DFT results

[r2SCAN] H at the Σ27(115)[1-10] STGB in fcc Cu, solute concentration at the boundary of 1 atom/1.00 nm² (remark: not checked against measurements): surface binding energy of the solute relative to an interstitial site in bulk Cu, negative for binding, at the most stable site on either fracture surface = -0.79 eV